Relaxed structures from a DFT study of the ligand transfer F* + Zn(CH3)2 → CH3* + ZnF(CH3), which hands CH3 to a top Si atom (originally bonded to 3 O and 1 F) on amorphous SiO2 with 4.1 F per nm²

They can include metastable forms and reference structures, such as a clean host or a free molecule. Learned potentials proposed many of the starting structures, and made any amorphous part.

A slab (C2F6H12O54Si29Zn), relaxed in r2SCAN+rVV10 with the first 43 atoms held:
104
Lattice="12.0481 0 0 -0.1842 12.0409 0 0 0 27.5" pbc="T T F"
H 6.495 8.504 6
H 1.397 2.37 6.221
H 5.891 4.253 6.189
H 11.44 11.547 6.235
O 0.269 11.591 6.618
O 0.771 2.226 6.933
O 8.161 3.645 7.092
H 10.633 4.226 7.212
Si 6.606 3.958 7.436
Si 6.571 8.685 7.449
Si 0.771 0.764 7.654
O 7.192 10.182 7.743
H 2.94 4.14 7.884
Si 9.444 3.98 8.027
O 5.941 2.668 8.148
O 7.549 7.546 8.092
O 5.076 8.57 8.086
O 2.237 0.405 8.21
O 6.488 5.182 8.481
O 9.145 0.083 8.704
O 11.695 0.874 8.784
O 9.067 5.368 8.81
O 3.884 10.753 8.875
O 9.703 2.679 8.951
Si 7.654 6.183 8.968
Si 7.948 10.878 9
Si 3.326 0.06 9.347
Si 10.2 1.178 9.301
Si 2.994 4.342 9.335
Si 4.285 9.267 9.312
Si 5.335 2.545 9.649
O 8.806 9.659 9.647
O 4.435 1.199 9.654
O 2.707 5.875 9.705
O 2.968 8.441 9.835
O 4.384 3.811 9.963
O 1.833 3.47 10.075
O 6.863 11.426 10.101
O 7.36 6.45 10.524
O 5.329 9.28 10.562
Si 2.962 7.071 10.73
O 2.308 11.819 10.685
O 6.532 2.605 10.753
O 10.302 1.104 10.918
Si 9.239 9.625 11.225
O 11.585 3.343 11.372
O 4.439 6.92 11.379
Si 1.15 3.296 11.522
O 8.936 3.234 11.636
O 9.224 8.069 11.61
O 10.68 10.267 11.572
Si 7.017 11.51 11.711
Si 10.341 2.447 11.847
O 1.748 7.087 11.801
Si 7.987 7.062 11.884
Si 5.26 8.246 11.854
Si 7.548 2.477 11.972
O 7.842 0.889 12.123
O 1.628 1.886 12.136
O 8.091 10.371 12.108
Si 2.114 0.342 12.163
O 1.544 4.541 12.482
O 6.697 7.849 12.484
O 5.608 11.347 12.475
O 11.462 6.138 12.727
O 0.694 11.501 12.736
Si 1.036 6.041 12.821
O 8.701 5.997 12.869
O 4.338 8.859 13.021
Si 11.343 10.734 12.989
O 3.432 0.287 13.108
O 10.475 2.076 13.406
O 7.018 2.946 13.423
Si 10.125 6.081 13.655
Si 4.679 11.869 13.712
O 10.252 11.586 13.832
O 11.629 9.401 13.865
H 3.152 2.76 14.332
O 1.529 6.396 14.316
O 5.697 0.962 14.493
Si 9.971 0.958 14.457
F 10.189 4.754 14.495
O 10.137 7.354 14.647
Si 4.171 9.125 14.598
Si 6.991 1.908 14.68
O 8.389 1.076 14.787
O 4.399 10.702 14.798
H 3.869 4.287 14.855
Si 11.074 8.574 15.135
O 2.712 8.662 15.083
C 3.336 3.396 15.201
F 5.252 8.322 15.406
Si 1.734 7.458 15.513
F 10.747 1.181 15.803
H 4.001 2.855 15.879
F 6.813 2.725 16.001
O 0.304 8.044 15.964
Zn 1.702 3.882 16.085
F 10.213 9.489 16.07
H 11.705 5.278 16.674
F 2.379 6.691 16.72
H 11.378 3.566 16.923
C 0.094 4.339 17.024
H 0.313 4.461 18.088

A slab (C2F6H12O54Si29Zn), relaxed in r2SCAN+rVV10 with the first 43 atoms held:
104
Lattice="12.0481 0 0 -0.1842 12.0409 0 0 0 27.5" pbc="T T F"
H 6.495 8.504 6
H 1.397 2.37 6.221
H 5.891 4.253 6.189
H 11.44 11.547 6.235
O 0.269 11.591 6.618
O 0.771 2.226 6.933
O 8.161 3.645 7.092
H 10.633 4.226 7.212
Si 6.606 3.958 7.436
Si 6.571 8.685 7.449
Si 0.771 0.764 7.654
O 7.192 10.182 7.743
H 2.94 4.14 7.884
Si 9.444 3.98 8.027
O 5.941 2.668 8.148
O 7.549 7.546 8.092
O 5.076 8.57 8.086
O 2.237 0.405 8.21
O 6.488 5.182 8.481
O 9.145 0.083 8.704
O 11.695 0.874 8.784
O 9.067 5.368 8.81
O 3.884 10.753 8.875
O 9.703 2.679 8.951
Si 7.654 6.183 8.968
Si 7.948 10.878 9
Si 3.326 0.06 9.347
Si 10.2 1.178 9.301
Si 2.994 4.342 9.335
Si 4.285 9.267 9.312
Si 5.335 2.545 9.649
O 8.806 9.659 9.647
O 4.435 1.199 9.654
O 2.707 5.875 9.705
O 2.968 8.441 9.835
O 4.384 3.811 9.963
O 1.833 3.47 10.075
O 6.863 11.426 10.101
O 7.36 6.45 10.524
O 5.329 9.28 10.562
Si 2.962 7.071 10.73
O 2.308 11.819 10.685
O 6.532 2.605 10.753
O 10.304 1.106 10.918
Si 9.233 9.625 11.225
O 11.592 3.339 11.389
O 4.441 6.919 11.376
Si 1.159 3.297 11.527
O 8.937 3.236 11.632
O 9.225 8.068 11.609
O 10.668 10.277 11.572
Si 7.015 11.51 11.711
Si 10.34 2.446 11.849
O 1.752 7.087 11.805
Si 7.991 7.059 11.885
Si 5.263 8.243 11.853
Si 7.551 2.475 11.969
O 7.848 0.888 12.116
O 1.649 1.892 12.142
O 8.084 10.367 12.11
Si 2.114 0.343 12.163
O 1.559 4.543 12.481
O 6.7 7.844 12.484
O 5.61 11.355 12.481
O 11.472 6.135 12.74
O 0.678 11.516 12.713
Si 1.048 6.04 12.83
O 8.711 5.999 12.874
O 4.344 8.855 13.023
Si 11.341 10.74 12.985
O 3.425 0.268 13.113
O 10.451 2.071 13.41
O 7.017 2.942 13.42
Si 10.133 6.094 13.664
Si 4.671 11.861 13.718
O 11.644 9.401 13.844
O 10.253 11.58 13.85
O 1.543 6.389 14.322
Si 9.945 0.949 14.454
O 5.66 0.985 14.49
F 10.201 4.784 14.535
O 10.14 7.378 14.644
Si 4.203 9.11 14.606
Si 6.975 1.901 14.675
O 8.36 1.049 14.778
O 4.428 10.689 14.805
O 2.764 8.62 15.116
Si 11.1 8.584 15.123
F 5.312 8.319 15.389
H 1.266 10.939 15.403
Si 1.754 7.436 15.528
H 1.516 0.629 15.75
F 10.688 1.199 15.819
F 6.808 2.727 15.992
O 0.324 8.048 15.953
F 10.256 9.515 16.065
C 1.332 11.675 16.207
H 2.305 11.534 16.685
F 2.344 6.661 16.753
Zn -0.098 11.549 17.489
H 9.596 11.429 18.348
C 10.581 11.447 18.821
H 10.675 10.543 19.427
H 10.797 0.264 19.495

A slab (C2F6H12O54Si29Zn), relaxed in r2SCAN+rVV10 with the first 43 atoms held:
104
Lattice="12.0481 0 0 -0.1842 12.0409 0 0 0 27.5" pbc="T T F"
H 6.495 8.504 6
H 1.397 2.37 6.221
H 5.891 4.253 6.189
H 11.44 11.547 6.235
O 0.269 11.591 6.618
O 0.771 2.226 6.933
O 8.161 3.645 7.092
H 10.633 4.226 7.212
Si 6.606 3.958 7.436
Si 6.571 8.685 7.449
Si 0.771 0.764 7.654
O 7.192 10.182 7.743
H 2.94 4.14 7.884
Si 9.444 3.98 8.027
O 5.941 2.668 8.148
O 7.549 7.546 8.092
O 5.076 8.57 8.086
O 2.237 0.405 8.21
O 6.488 5.182 8.481
O 9.145 0.083 8.704
O 11.695 0.874 8.784
O 9.067 5.368 8.81
O 3.884 10.753 8.875
O 9.703 2.679 8.951
Si 7.654 6.183 8.968
Si 7.948 10.878 9
Si 3.326 0.06 9.347
Si 10.2 1.178 9.301
Si 2.994 4.342 9.335
Si 4.285 9.267 9.312
Si 5.335 2.545 9.649
O 8.806 9.659 9.647
O 4.435 1.199 9.654
O 2.707 5.875 9.705
O 2.968 8.441 9.835
O 4.384 3.811 9.963
O 1.833 3.47 10.075
O 6.863 11.426 10.101
O 7.36 6.45 10.524
O 5.329 9.28 10.562
Si 2.962 7.071 10.73
O 2.308 11.819 10.685
O 6.532 2.605 10.753
O 10.304 1.105 10.918
Si 9.234 9.623 11.225
O 11.594 3.335 11.397
O 4.442 6.918 11.374
Si 1.162 3.298 11.529
O 8.939 3.235 11.637
O 9.225 8.066 11.609
O 10.669 10.274 11.57
Si 7.016 11.509 11.711
O 1.753 7.09 11.806
Si 10.341 2.442 11.854
Si 7.99 7.058 11.886
Si 5.262 8.242 11.852
Si 7.551 2.474 11.969
O 7.848 0.887 12.116
O 1.658 1.896 12.145
O 8.086 10.366 12.11
Si 2.115 0.343 12.163
O 1.561 4.547 12.48
O 6.699 7.844 12.484
O 5.613 11.352 12.482
O 11.47 6.135 12.732
O 0.674 11.52 12.706
Si 1.046 6.043 12.829
O 8.71 5.998 12.874
O 4.342 8.852 13.022
Si 11.342 10.74 12.982
O 3.427 0.259 13.111
O 10.449 2.066 13.416
O 7.015 2.939 13.42
Si 10.134 6.094 13.66
Si 4.671 11.856 13.719
O 11.65 9.403 13.842
O 10.251 11.575 13.847
O 1.533 6.395 14.324
Si 9.941 0.942 14.457
O 5.656 0.983 14.492
F 10.205 4.785 14.531
O 10.144 7.378 14.639
Si 4.202 9.105 14.606
Si 6.972 1.898 14.674
O 8.355 1.042 14.776
O 4.434 10.683 14.805
O 2.76 8.624 15.116
Si 11.097 8.588 15.12
H 1.438 10.991 15.345
F 5.306 8.307 15.388
H 1.352 0.689 15.538
Si 1.748 7.441 15.53
F 10.674 1.182 15.828
F 6.805 2.723 15.992
O 0.32 8.058 15.957
F 10.246 9.52 16.052
C 1.393 11.804 16.074
H 2.395 11.903 16.501
F 2.337 6.668 16.756
Zn 0.091 11.499 17.457
H 9.94 11.634 18.672
C 10.907 11.172 18.882
H 10.743 10.099 19.007
H 11.27 11.569 19.832
